## Ir3B2 in Fdd2, neutral He interstitial, 30-atom cell, Ir-rich
PET-OMat-S (machine-learned potential) results
energy of formation: 3.26 eV

## Ac<sub>2</sub>As<sub>3</sub>Li<sub>6</sub>P in Cm, no. 8
GGA-PBEsol results
polycrystalline longitudinal elastic wave velocity v<sub>l</sub>: 4.442 km s⁻¹
polycrystalline shear wave velocity: 2.726 km s⁻¹
θ<sub>D</sub> from elastic constants: 332.7 K